- lithium silver tantalum telluride LiAg2TaTe4 [P-42m, no. 111]: r2SCAN+rVV10 magnetic moment per atom 0.00 μB per atom
- MgBeF4 [I41/amd]: r²SCAN calculated density 3.14 g/cm^3, formation energy with respect to competing phases 38 meV atom⁻¹, cohesion energy 5.14 eV atom⁻¹